{"compound": "Th11Ru12C18", "space_group": "No. 217", "method": "r2SCAN", "Im ε_inter at ħω = 3 eV": 13, "Im ε_inter at ħω = 5 eV": 8.9}
{"compound": "PbNb(PO4)2", "space_group": "No. 12", "method": "r2SCAN", "volume [Å3/atom]": 13.9}
{"compound": "Na3HoCl6", "space_group": "No. 14", "method": "r²SCAN+rVV10", "elastic stiffness constant C11 [GPa]": 35.4, "elastic stiffness constant C12 [GPa]": 19.8, "elastic stiffness constant C13 [GPa]": 14.5, "elastic stiffness constant C22 [GPa]": 53.8, "elastic stiffness constant C23 [GPa]": 16.4, "elastic stiffness constant C33 [GPa]": 42.0}
{"compound": "S4Br2O15", "space_group": "No. 1", "method": "r²SCAN+rVV10", "mean atoms-in-molecules (AIM) charge on S [e]": 3.90, "mean atoms-in-molecules (AIM) charge on Br [e]": 1.32, "mean atoms-in-molecules (AIM) charge on O [e]": -1.22}